Calculated properties

| Crystal | Space group | Case | Functional | Remark | Result | observed |
|---|---|---|---|---|---|---|
| RbTlIn<sub>2</sub>I<sub>4</sub> | P2/m, no. 10 | - | PET-MAD-S 1.6 (machine-learned potential) | - | formation enthalpy -1.0 eV atom⁻¹ | - |
| Fe12Ir2AlSn | P2/m | - | DFT (PBEsol) | - | magnetization M 1.8 μB per atom | - |
| HgZn<sub>3</sub>S<sub>3</sub>Te | R3m, no. 160 | neutral S monovacancy (site 1 of 3), periodic cell with 32 atoms | DFT (PBEsol) | doubtful: the moment doesn't fit the electron count, so bands are partly filled on this k-mesh | M<sub>tot</sub> per cell 0.968 Bohr magnetons; largest local magnetic moment (spin contribution) 0.072 Bohr magnetons | - |
| MnAuCuAl | F-43m, no. 216 | - | DFT (PBEsol) | - | lowest zone-center optical phonon frequency (negative if imaginary) 112.9 cm^-1 | - |
| MnCo<sub>3</sub> | P-6m2, no. 187 | - | DFT (PBEsol) | doubtful | isotropic aggregate V<sub>P</sub> 6.692 km/s; v<sub>t</sub> (polycrystal) 3.809 km/s; Debye temperature from elastic constants 582.1 K | - |
| Ga3AlAs2Sb2 | C2 | Pb substituting for Ga (site 2 of 2), 1 in 12 | DFT (PBEsol) | doubtful | substitution energy 1.3 eV | - |
| TaPt<sub>2</sub> | - | (001) surface slab, approximately 8 Å in thickness, {11-20}-oriented in the parent hexagonal frame, vanadium in place of the outermost tantalum | HSE03 | - | calculated band gap 0.0 eV | - |
| Li<sub>2</sub>ReBr<sub>6</sub> | P-31m, no. 162 | free-standing 2D crystal, layer count 1 | HISS | not the ground state | electron affinity 4.4 eV | - |
| Ti<sub>4</sub>SiC<sub>2</sub>S | P-6m2, no. 187 | neutral Si monovacancy, 32-atom supercell, elemental reference states | SevenNet-0 (machine-learned potential) | - | ΔE<sub>f</sub> 1.5 eV | - |
| Ga<sub>2</sub>PAs | Pca2<sub>1</sub>, no. 29 | - | r2SCAN meta-GGA | - | calculated band gap 0.2 eV | GaP0.5As0.5 (alloy, F-43m): band gap = 2.05 eV |
| SnGeSeTe | R3m | (11-20) surface, 8.4 Å film | HSE06@PBE | - | ionisation energy 5.0 eV | - |
| PtAgCu<sub>2</sub> | P4/mmm, no. 123 | (110) slab, 5.9 Å thick film | PET-OMat-S (machine-learned potential) | - | surface formation energy 1.5 J/m^2 | - |